Computed values

tetragonal (P42/nmc) HfO2 (clamped to the polar phase's (111) plane at +1% biaxial strain, in its own lowest orientation) was studied in r2SCAN+rVV10 (remark: not checked against measurements), where its shortest edge length of the pseudo-cubic unit cell equals 5.058 Å, its b_pc (a_pc ≤ b_pc ≤ c_pc) equals 5.059 Å and its longest pseudocubic lattice constant equals 5.196 Å.
CH₂N* on Mo(111) was studied in rev-vdW-DF2 (remark: this method missed its lab check), where its ΔE_f (vs. CH₄(g), NH₃(g), H₂(g)) equals 0.25 eV.
Within r2SCAN-D4//ωB97X-D3(BJ) (ωB97X-V for some structures), the reactant complex of the gas-phase abstraction RuF5 + H → RuF4 + HF (quintet) (remark: not checked against measurements) is found to have a 298 K enthalpy referenced to the isolated reactants of -49.0 kJ/mol.
An O atom (bonded to 3 In and 1 Zn; 2.40 Å from the defect) at an O vacancy (charge +2; the missing O was bonded to 3 In; nearest metals In at 2.3 Å, In at 2.6 Å, In at 2.6 Å, Zn at 2.9 Å and In at 2.9 Å) in amorphous InGaZnO_x (In/Ga/Zn molar ratio 5/1/3) was studied in LAK on r2SCAN geometries (remark: such values missed their lab check; a learned potential made the glass), where its electric quadrupole coupling constant C_Q of the O-17 nucleus equals 1.90 MHz.
Within r2SCAN+rVV10, diffusion of the Si self-interstitial along the coincidence interface of tetragonal MoSi2(110) with two sheets of graphene (matched at 4:13 surface cells, rotated by 13.9°, graphene strained by 2.1% and 1.8%) (remark: the same calculation in r2SCAN missed its lab check; an idealized interface) is found to have a defect segregation energy, E_seg, from the MoSi₂ bulk to the boundary (negative for attraction) of -4.76 eV.
An In atom (bonded to 6 O at 2.09 to 2.28 Å) in a-InGaZnO₄ obtained at a quenching rate of 3 K ps⁻¹ (defect-free, melt-quenched sample 7) was studied in HSE06 on r2SCAN geometries (remark: such values missed their lab check, which had only other elements; a learned potential made the glass), where its ¹¹⁵In quadrupolar coupling constant C_Q equals -179 MHz.
Within transition-state theory on r2SCAN+rVV10, tetrakis(dimethylamido)hafnium adsorbed on a full inhibitor layer of trimethoxy(propyl)silane (bound by Si(nPr)(OMe)3 + H* → SiC5H13O2* + CH4O; 1.8 per nm²), less one molecule per cell, on TiN(111) covered by a complete O layer continuing the N sublattice, with H on one third of the O atoms (in-plane cell area 1.62 nm²) (remark: not checked against measurements; with estimated vibrations) is found to have a k_B T² d ln k_des/dT for molecular desorption at 250 °C of 0.91 eV, a base-10 logarithm of the Arrhenius A factor for non-dissociative desorption in s⁻¹ at 250 °C of 19.1, a log10 of the molecular desorption rate constant in s⁻¹ at 150 °C of 8.2, a log10 of the molecular desorption rate constant in s⁻¹ at 250 °C of 10.3 and a log10 of the molecular desorption rate constant in s⁻¹ at 350 °C of 11.7.
Within r²SCAN, HfO₂:Pb (Pca2₁, 6.25% cation-site substitution, 3.12% of O sites vacant for charge balance) (fully relaxed, single Hf₃₀Pb₂O₆₂ SQS) (remark: not checked against measurements) is found to have an isotropic aggregate bulk modulus, (K_V + K_R)/2 of 190 GPa and a shear modulus (Voigt–Reuss–Hill average) of 103 GPa.
Within transition-state theory on RPBE//r2SCAN+rVV10, the reaction CH3* + H* → CH4(g) (recombinative desorption) at neighbouring atoms of two dimers in one row (Si-CH3 and Si-H) on otherwise H-covered Si(001)-2×1 (2.36 nm² cell) (remark: r2SCAN+rVV10 missed its lab check on barriers; a state with two lone dangling bonds may have a lower, spin-polarized form) is found to have a log₁₀ of the first-order rate constant for barrier crossing at 400 °C, in s⁻¹ of -8.0, a log₁₀ of the first-order rate constant for barrier crossing at 600 °C, in s⁻¹ of -3.1, a log₁₀ of the first-order rate constant for barrier crossing at 800 °C, in s⁻¹ of 0.0 and a log₁₀ of the first-order rate constant for barrier crossing at 1000 °C, in s⁻¹ of 2.1.
Within r2SCAN+rVV10, the reaction Si-O + H2O → Si-OH + H-O of one molecule with one Si-O bond in a-Na₂Si₂O₅ (at one 1.57 Å bond chosen for a low-energy saddle point, where the Si under attack has 4 O neighbours and the leaving O has 1 Si and 3 Na, its other bonds lying at 119°, 119° and 120° to this one) (remark: this method missed its lab check on reaction energies; a learned potential made the glass; other bonds change too; the search is unsure in glasses with a metal; the attacked bond doesn't fully break) is found to have a Gibbs energy of reaction Δ_rG (25 °C, all partial pressures 1 bar) of 0.22 eV, a Gibbs energy of reaction Δ_rG (400 °C, all partial pressures 1 bar) of 0.87 eV and a Gibbs energy of reaction Δ_rG (900 °C, all partial pressures 1 bar) of 1.70 eV.
P replacing Al at the coincidence interface of NiAl(110) with O-terminated α-quartz SiO₂(0001) (1 solute per 1.74 nm², 15:8 surface unit cell match, twist angle 30°, SiO₂ strain 2.9% and 0.8%) was studied in GGA-PBEsol (remark: the same calculation in r2SCAN missed its lab check; an idealized interface, with no sites tried inside the SiO2; the partner has distorted; the conductor would break within itself first; the fracture surfaces are metastable; the bare oxygen-rich face may have a lower form), where its effect of solute on work of separation, per solute atom, Rice-Wang (positive = cohesion-enhancing, negative = embrittling), NiAl-side fracture surface carrying the solute equals -0.88 eV.
an isolated pair of neutral Li and C atoms (lowest electronic state found, spin-unrestricted) was studied in scalar-relativistic r2SCAN, where its N_α − N_β at R = 1.2 Å equals 3, its N_α − N_β at R = 1.3 Å equals 3, its N_α − N_β at R = 1.4 Å equals 3 and its N_α − N_β at R = 1.5 Å equals 3.
gaseous Ge(tBu)Cl3 (name: (tert-butyl)trichlorogermane) was studied in ωB97M-V without VV10//ωB97X-D3(BJ) (remark: not checked against measurements), where its orientationally averaged static electronic polarizability equals 17.9 Å^3.
a rutile cell of 8 TiO₂ formula units with substitution of 1 Al for Ti and 1 F for O ((001) epilayer, +2% biaxial strain, most stable atomic arrangement identified, sp. gr. Cm) was studied in GGA-PBEsol (remark: not checked against measurements), where its ΔE_strain relative to the unstrained structure equals 22.7 meV per formula unit and its mean in-plane stress (positive for tension) equals 5.6 GPa.
Within r²SCAN, C migration by the interstitial mechanism in Ni3Al (Pm-3m) (at the highest saddle for diffusion in three dimensions, C next to 4 Ni and 2 Al) (remark: run without spin, though r2SCAN would give the crystal moments) is found to have a lower vibrational energy ħω of C perpendicular to the migration path (host atoms fixed) of 48 meV and an energy ħω of the higher of the two C modes transverse to the diffusion path (frozen lattice) of 120 meV.
Within HSE06 at r2SCAN's lattice, an O–S defect pair (Oᵢ–S_C) in 4H-silicon carbide (P6₃mc) (4H polytype, charge 0, Cs symmetry, local vibrational mode: the 2nd highest of 2, in a phonon gap) (remark: its lab check passed, but had no case like this; the structure may be metastable in r2SCAN) is found to have a harmonic wavenumber of 702 1/cm.
AlN in the wurtzite structure with 2.08% C and 2.08% O anion substitution (supercell of Al₄₈CN₄₆O, σ_ij = 0 for all components) was studied in r2SCAN+rVV10 (remark: this method missed its lab check), where its thickness-mode electromechanical coupling coefficient kt² equals 5.6 %.
Within GGA-PBEsol, a supported Ta_4 cluster on a graphene sheet (lowest-energy geometry found, no chemical reaction with the support) (remark: the same calculation in r2SCAN+rVV10 missed its lab check) is found to have an average adatom–adatom binding energy per atom of the cluster, isolated-adatom reference (positive = attractive) of 3.28 eV, a detachment energy of one atom to an isolated adatom of 4.49 eV, a formation energy per atom with respect to bulk metal of 3.45 eV, an energy released per atom on forming the adsorbed cluster from free gas-phase atoms (positive if exothermic) of 5.48 eV and an energy cost of dividing into two surface-bound clusters with 2 and 2 atoms of 5.78 eV.
SiCl₂N(CH₃)₂_ads → SiClN(CH₃)₂_ads + Cl_ads on silicon-terminated TaSi₂(101̄2) was studied in RPBE//rev-vdW-DF2 (remark: the barrier may be far too high, as the path may not begin at the reactant's lowest pose), where its forward barrier E_a,fwd, referenced to the adsorbed reactant equals 0.80 eV.
one Mo adatom on defective free-standing monolayer 1T-PtSe₂ (one Pt vacancy) was studied in r2SCAN+rVV10 (remark: this method missed its lab check), where its energy at the penetration transition state, referenced to the free atom equals -2.86 eV, its transition-state energy for passing through the sheet, relative to bulk Mo equals 3.13 eV and its E_TS for penetration vs. adatom on the pristine sheet equals -1.25 eV.
regular O atom near the a-HfO₂/a-In₂O₃ interface (5.5 Å into the amorphous HfO2 from interface 2, total charge +1, reaction: O-H → H on another O, sought towards the channel's middle) was studied in r²SCAN (remark: one path at one site in one model; not checked against measurements), where its energy of the transition state relative to the final state equals 0.11 eV.
Within scalar-relativistic CCSD(T), the isolated neutral As–Tc diatomic system (lowest-energy state found, zero impact parameter, as a function of c.m. collision energy) (remark: not checked against measurements) is found to have a distance of closest approach r_0 at E = 3000 eV of 0.4501 Å.
Within ωB97X-D3(BJ), the reactant complex of the gas-phase ligand exchange AlH(CH3)2 + Zn(C2H5)2 → AlH(C2H5)(CH3) + Zn(C2H5)(CH3) (singlet) is found to have a r(Al–C) of the scissile bond of 1.96 Å, a Mayer bond order for the aluminum–carbon bond that undergoes cleavage in the reaction of 1.11, a r(Zn–C) of the scissile bond of 2.26 Å, a Mayer bond order for the zinc–carbon bond that undergoes cleavage in the reaction of 0.38, an Al-C internuclear distance for the bond formed in going from reactants to products of 2.09 Å and a bond order (Mayer) of the Al–C bond formed on going from reactants to products of 0.67.
Within r2SCAN on HSE06 geometries, an As substitutional on Al (As_Al) in w-aluminum nitride (charge -3, spin 1/2, about C1 symmetry, nucleus: Al with 4 N at 1.86 to 1.90 Å, 4.8 Å from the atom with the most spin) (remark: this charge is never the stable one; the isotropic part lacks core polarization) is found to have an isotropic component of the aluminum-27 hyperfine interaction of 18.3 MHz and a ²⁷Al dipolar hyperfine coupling b (A_∥ = a_iso + 2b) of 1.52 MHz.
An O atom (of a hydroxyl; neighbours Zn at 2.08 Å (which has 4 O), In at 2.17 Å (5 O), In at 2.31 Å (5 O); H at 1.009 Å; 1.01 Å from the defect) at interstitial H (charge +1; as a hydroxyl; nearest metals Zn at 2.4 Å, In at 2.5 Å, In at 2.6 Å, In at 2.7 Å and In at 2.7 Å) in amorphous InGaZnO_x (In/Ga/Zn molar ratio 4/1/1) (1 eV broadening applied, energy calibrant: measured ZnO peak) was studied in r2SCAN with a full core hole (remark: such values missed their lab check; a learned potential made the glass), where its onset energy of the oxygen K-edge NEXAFS spectrum at the 0.25 Mb level equals 532.80 eV, its O K-edge absorption centroid position in the 528–548 eV window equals 539.57 eV, its position of the 1st of 2 absorption peaks at the O K edge equals 534.8 eV and its energy of the 2nd of 2 maxima in the oxygen K-edge X-ray absorption spectrum equals 539.0 eV.
Within r²SCAN, Sn-doped polar orthorhombic Hf₀.₅Zr₀.₅O₂ (Pca2₁) with Sn on 18.8% of cation sites (zero stress, one Hf₁₃Zr₁₃Sn₆O₆₄ SQS supercell, coherent switching, oxygen moving across the cation planes, Pbcm pathway) (remark: the same calculation in r2SCAN+rVV10 missed its lab check; real films switch at far lower fields) is found to have an E_c (intrinsic, max. path slope, forward) of 15.5 MV/cm and an intrinsic coercive field from the maximum slope of the switching path, backward of 15.3 MV/cm.
The band of the symmetric N-H stretch of weakly hydrogen-bonded NH2 bonded to Si (5 modes per cell) at the reacting site before the step Mo(CO)6 → Mo(CO)5* + CO on β-Si3N4(0001) with 6.0 NH2 and 6.0 NH per nm² (1.5 nm² cell) was studied in rev-vdW-DF2 (remark: such values missed their lab check in r2SCAN+rVV10), where its harmonic band position averaged over modes with intensities as weights equals 3392 1/cm.
wurtzite GaN with In on 16.7% of the cation sites ((0001) film at -1% biaxial strain, one quasi-random Ga40In8N48 cell) was studied in r2SCAN+rVV10, where its (Z*_11 + Z*_22)/2 of Ga, mean, with axis 3 along c equals 2.65 e, its mean transverse (Born) effective charge Z*_T of Ga for displacement and polarization along c equals 2.79 e, its (Z*_11 + Z*_22)/2 of In, mean, with axis 3 along c equals 2.75 e, its mean transverse (Born) effective charge Z*_T of In for displacement and polarization along c equals 2.93 e, its (Z*_11 + Z*_22)/2 of N, mean, with axis 3 along c equals -2.66 e and its mean transverse (Born) effective charge Z*_T of N for displacement and polarization along c equals -2.81 e.
Ge (Fd-3m) with B on 0.781% of the Ge sites (3.4×10²⁰ cm⁻³) (periodic array of neutral dopants, at the undoped r2SCAN lattice, no spin-orbit coupling, conduction band edge taken at L) was studied in r²SCAN (remark: the same calculation in HSE06 missed its lab check; the band edge that is followed isn't the host's outermost in this method), where its calculated change in E_g with doping (host-like valence edge to host-like conduction edge) equals -0.015 eV.
Within RPBE//rev-vdW-DF2, the reaction IrH(CO)2* → IrH(CO)* + CO* on Ir(111) is found to have a forward barrier E_a,fwd, referenced to the adsorbed reactant of 0.33 eV.
Within ωB97M-V//ωB97X-D3(BJ), the gas-phase dissociative electron attachment e⁻ + SeOF → SeO + F⁻ (remark: not checked against measurements) is found to have a thermodynamic energy threshold E_thr at 0 K of 0.08 eV.
Within HSE06-D3(BJ)//r2SCAN+rVV10, the reaction ZnCl2* + PMe3(g) → ZnCl2(PMe3)* at a top Zn atom (originally bonded to 3 O) on bare (101̄0) surface of wurtzite ZnO (1.34 nm² slab cell) (remark: not checked against measurements; a state may be metastable) is found to have a reaction energy of the ligand's uptake of -1.51 eV.